compound & symmetry & case & method & result \\
\hline
SiTeS & P2$_1$/c & - & PBEsol & energy of formation -0.31 eV per atom \\
In$_8$BiAs$_7$ & F$\bar{4}$3m & - & r2SCAN+rVV10 & energy of formation -0.30 eV per atom \\
KBaCu$_2$Te$_4$ & I4mm & wavelength: 633, thickness: 10 & PBEsol & redness a* 1; yellowness b* -19; chroma C* 19; share of sunlight that a flat surface absorbs 51 %; transmittance of daylight through a film 10 nm thick 68 %; width of the hyperbolic range of photon energy 1.52 eV \\
Hg$_2$GeSiSb$_4$ & I$\bar{4}$ & - & r2SCAN & transmittance of daylight through a film 10 nm thick 27 %; plasmonic quality −ε1/ε2 at 633 nm 0.00; reflectance at 633 nm 41 %; contrast of the reflectance between polarisations at 633 nm 5 points; redness a* less yellowness b* 0.7 \\